Calculated properties

r2SCAN+rVV10 predicts that rutile-type TiO$_2$ with 1 Nd and 1 Ta substituted on the Ti sublattice per 16-formula-unit cell (lowest-energy config. found, stress = 0, SG Cm) (remark: not checked against measurements; the rutile cell is partly reconstructed; the rutile cell can't hold a distortion that may lower it) has a maximum displacement d$_{max}$ of O from its ideal site of 0.50 angstrom.
optB88-vdW//rev-vdW-DF2 predicts that *N$_2$H$_4$ → *NH$_2$NH + *H on CH$_2$CHCHCH$_2$*-precovered Mo(110), 1.8 CH$_2$CHCHCH$_2$* nm⁻² (1.12 nm² surface supercell) (remark: the same calculation in rev-vdW-DF2 missed its lab check on clean surfaces' barriers; the layer has a lower arrangement that the search missed) has an activation energy (E$_a$) relative to the adsorbed reactant state of 0.52 eV, a transition-state energy relative to the separately adsorbed products of 1.85 eV and a transition-state energy relative to that on the clean surface, both referenced to the gas phase of 0.23 eV.
r2SCAN predicts that Al incorporated on the Zn sublattice (Al$_\text{Zn}$) in magnesium zinc oxide MgZnO$_2$ (space group Pmc2$_1$) (ordered alloy) has a net atomic charge of Al from Bader analysis, defect charge state +1 of 2.56 e.
r2SCAN-D4/SMD//B3LYP-D4 predicts that the aqueous cleavage of the Si-N bond of Si(NHSiH$_3$)$_2$(OH)-NHSiH$_3$ (a cluster model of silicon nitride) by acetic acid (associative pathway, 3 additional explicit waters, etchant concentration 1 mol/L) (remark: this method missed its lab check) has a Gibbs free energy of the reactant complex relative to the separated reactants at 25 °C of 16.4 kJ mol⁻¹, a ΔG$_{TS1}$ relative to the sum of the isolated reactants (Si–O bond making, T = 25 °C) of 49.8 kJ mol⁻¹, a G$_{rel}$ of the intermediate (adduct, 25 °C, separated reactants as reference) of 19.7 kJ mol⁻¹, a Gibbs free energy change ΔG on going from the separated reactants to the second TS (Si–N scission) at 25 °C of 36.5 kJ mol⁻¹ and a G(product complex) − G(separated reactants) at 25 °C of -0.9 kJ mol⁻¹.